Calculated properties

Calculations on the reaction MoO2Br2* → MoOBr2* + O* on Mo(110) precovered with 23.2 B per nm² (1.12 nm² cell) with rev-vdW-DF2 yield a Mo-O distance in the transition state (breaking bond) of 2.78 Å, a magnitude of the transition state's imaginary frequency (rigid slab) of 30 cm-1 and a net Bader charge on the adsorbate in the transition state of -1.18 e.
Calculations on perovskite-type BaZrO$_3$ (epitaxial (111) film, +2% in-plane biaxial strain, R$\bar{3}$c symmetry, axes a$_{pc}$ ≤ b$_{pc}$ ≤ c$_{pc}$) with DFT (PBEsol) (remark: the same calculation in PBEsol on the r2SCAN+rVV10 structure missed its lab check) yield an optical permittivity along a of 4.95, an optical permittivity along b of 4.95 and an optical permittivity along c of 4.96.
Calculations on gaseous TeH(OSiMe3)⁺ (doublet, cation of: hydrido(trimethylsiloxo)tellurium) with ωB97X-D3(BJ) yield a Hirshfeld charge on the Te atom of 0.79 e, a Hirshfeld charge on the lone H on the central Te of 0.06 e, a Hirshfeld charge on the trimethylsiloxo ligand of 0.15 e, a Hirshfeld spin population on the Te atom of 0.77, a Hirshfeld spin population on the lone H on the central Te of 0.01 and a Hirshfeld spin population on the trimethylsiloxo ligand of 0.22.
Calculations on an O atom (bonded to 1 In, 1 Ga and 1 Zn; 3.81 Å from the defect) at interstitial H (charge -1; as H on metal; nearest metals Zn at 1.7 Å, In at 2.0 Å, Ga at 2.9 Å, Zn at 2.9 Å and Zn at 3.2 Å) in amorphous phase of In-Ga-Zn-O with 3:1:2 cation stoichiometry with HSE06 on r²SCAN geometries (remark: such values missed their lab check; a learned potential made the glass; usually not the lowest form at this charge) yield a quadrupole coupling C_Q of ¹⁷O of 4.75 MHz.
Calculations on the reaction Ir(Me-amd)(CO)2* → Ir(CO)2* + Me-amd* on Si-terminated IrSi(011) (axes b < a < c) (Me-amd: N,N'-dimethylacetamidinate) with rev-vdW-DF2 (remark: this method missed its lab check) yield an activation barrier from the adsorbed reactant of 0.22 eV and an energy of the transition state relative to the gas-phase reactant of -3.35 eV.
With a mean-field microkinetic model on rev-vdW-DF2 (worse than guessing on published processes), we obtain for thermal ALD of Ir on Ir(111) from Ir(C2H4)2Cp, then H2O (doses: 10 Pa for 2 s then 100 Pa for 10 s, with 5 s purges) (remark: this model missed its lab check; the model has no sink for the precursor's carbon, so any that stays limits growth; the precursor may go on decomposing, so the real window may end far lower; the film may be impure) a lowest temperature of the ALD window (scanned from 50 to 400 °C) of 400 °C.
With RPBE on rescaled r²SCAN geometries, we obtain for H bound to a monovacancy in Ag (Fm$\bar{3}$m) (vacancy creation plus H insertion from a H$_2$ gas reservoir, H–Ag coordination number 5) (remark: not checked against measurements) a solution energy (without zero-point energy) of 1.32 eV and a solution energy (with zero-point energy from r2SCAN) of 1.28 eV.
Calculations on the gas-phase reaction BiH2(OMe) → BiH2 + OMe with CCSD(T)//PBE0-D3(BJ) (remark: not checked against measurements) yield a bond dissociation enthalpy at 298 K of 233.5 kJ/mol.
Calculations on the reaction SiH3OC(CH3)(CHC(CH3)(O))* → acac* + SiH3* on Co(0001) (acac: acetylacetonate) with rev-vdW-DF2 (remark: this method missed its lab check; the path may rise further; it probably has a faster way to split; only an estimate, as no saddle converged; further bonds break past the saddle) yield an energy of the transition state relative to the gas-phase reactant of -0.80 eV.
Calculations on the transition-state structure for B diffusing into the Cu(111) slab (2.0 B atoms per nm², between the lowest-energy surface and subsurface (depth ≤ 2.15 Å) sites) with rev-vdW-DF2 yield a largest displacement of a host atom of 1.01 Å and a strain energy of the host lattice of 1.29 eV.
Calculations on silver at the titanium position in rutile O$_2$Ti (P4$_2$/mnm) with G₀W₀@r²SCAN + r²SCAN relaxation energies (remark: less sure for a partly filled d or f shell; the host's gap is unsure; not converged with the cell's size; not checked against measurements) yield a transition level above valence band (-2/-3) of 1.75 eV.
With r²SCAN ΔSCF on r²SCAN+rVV10 geometries, we obtain for a Si atom (bonded to 2 N and 2 C) of intact adsorbed SiMe2(NMe2)2 on amorphous HfO$_2$ with 6.7 OH groups/nm² (coverage 0.84 × 10¹⁴ cm⁻²) (remark: its lab check passed, but had no case like this; one small patch, and a learned potential made the glass) a core-level Si 2p3/2 binding energy (from the vacuum level of the adsorbate-free surface, calibrated to one measured line) of 105.57 eV.
Calculations on the reactant complex of the gas-phase ligand exchange Ir(MeCp)(chd) + AlCl3 → Ir(chd)Cl + Al(MeCp)Cl2 (singlet; chd: 1,3-cyclohexadiene) with ωB97M-V//ωB97X-D3(BJ) (remark: not checked against measurements) yield an enthalpy at 298 K relative to the separated reactants of -68.8 kJ/mol.
With r²SCAN+rVV10, we obtain for P21/c Hf$_{0.5}$Zr$_{0.5}$O$_2$ with 3.12% of the cations replaced by Ba, charge-balanced by O vacancies at 1.56% site concentration (epitaxially strained to the (001) plane of the polar phase at +1% biaxial strain, in its own lowest-energy orientation, single Zr$_{16}$Hf$_{15}$BaO$_{63}$ SQS) an effective coordination number of O of 3.4 and a mean bond length of O of 2.141 Å.
With ωB97X-D3(BJ), we obtain for gaseous IrH(CO)3⁻ (doublet, anion of: tricarbonylhydridoiridium) a Hirshfeld charge on the Ir atom of -0.25 e, a Hirshfeld charge on the H atom of -0.10 e, a least positive Hirshfeld charge on one carbonyl ligand of -0.23 e, a most positive Hirshfeld charge on one carbonyl ligand of -0.18 e, a Hirshfeld spin population on the Ir atom of 0.16 and a Hirshfeld spin population on the H atom of 0.01.
With r²SCAN+rVV10, we obtain for Zn-Ge co-doped wurtzite AlN with 16.7% Zn and 16.7% Ge on the cation sites (cell and ions relaxed to zero stress, single Al$_{32}$Zn$_8$Ge$_8$N$_{48}$ SQS cell) a longitudinal sound speed along c at open circuit of 9.63 km/s.
Calculations on the MoO$_2$Br⁺ + Cl dissociation pathway of isolated MoO$_2$ClBr⁺ with ωB97M-V//ωB97X-D3(BJ) (remark: not checked against measurements) yield a dissociation energy at 0 K of 2.30 eV.
With PBE0-D3(BJ)/SMD//B3LYP-D4 with 12 explicit outer waters, we obtain for the reaction [Fe(C$_2$H$_3$N$_3$)(H$_2$O)$_5$]³⁺ + C$_2$H$_3$N$_3$ ⇌ [Fe(C$_2$H$_3$N$_3$)$_2$(H$_2$O)$_4$]³⁺ + H$_2$O in aqueous solution (ligand, in any protonation state: 1,2,4-triazole) (remark: the same calculation in ωB97M-V/SMD missed its lab check; the method's mean absolute error on like measurements is 2.2 log units) a log10 of the binding constant at 25 °C of -0.2.
With detailed balance with unit sticking on r²SCAN+rVV10//rev-vdW-DF2, we obtain for SiCl$_2$F$_2$ on the Ni/Si-terminated (111) surface of NiSi (remark: the same calculation in rev-vdW-DF2 missed its lab check on binding energies) a log10 of the desorption rate constant in s⁻¹ (200 °C) of 12.7, a log10 of the desorption rate constant in s⁻¹ (300 °C) of 13.2 and a log10 of the desorption rate constant in s⁻¹ (400 °C) of 13.5.
With DFT (r2SCAN), we obtain for the polar Pca2₁ phase of HfO$_2$ with 12.5 cat.% Al and compensating vacancies on 3.12% of O sites ((001)-oriented film, ε = 0% (biaxial), one Hf$_{28}$Al$_4$O$_{62}$ special quasirandom structure, monodomain, x1 along the long cell axis, x3 along P referenced to fluorite) (remark: not checked against measurements; a more distorted form of the stress-free polar phase is lower) an elastic constant C11 of 247 GPa, an elastic constant C22 of 372 GPa, an elastic constant C33 of 341 GPa, an elastic constant C23 of 122 GPa, an elastic constant C13 of 53 GPa and an elastic constant C12 of 110 GPa.
Calculations on the Σ51(117)[1$\bar{1}$0] symmetric tilt GB in fcc Rh with DFT (r2SCAN) yield a radius of the largest interstitial hole, to the nearest nucleus of 2.03 Å.
Calculations on C on Al's site in alpha-Al2O3 (R-3c) (charge +1, C3 symmetry, atom: the defect's C, with 3 O as neighbours) with DFT (r2SCAN) yield an on-site force constant (stiffest axis, with all other atoms held) of 67.0 eV/Å², an on-site force constant (middle axis, with all other atoms held) of 66.8 eV/Å² and an on-site force constant (softest axis, with all other atoms held) of 22.8 eV/Å².
With r²SCAN+rVV10//rev-vdW-DF2, we obtain for *Al(CH$_3$)$_2$F → *Al(CH$_3$)$_2$ + *F on the Al/Rh-terminated RhAl(110) facet (remark: this method puts whole depositions too far uphill) a reaction energy (each species adsorbed separately) of 0.89 eV.
Calculations on gaseous PbI4 (name: lead tetraiodide) with B2GP-PLYP-D3(BJ)//ωB97X-D3(BJ) (remark: not checked against measurements) yield a vertical ionization energy of 9.52 eV, an adiabatic ionization energy of 8.95 eV and an adiabatic electron affinity of 3.66 eV.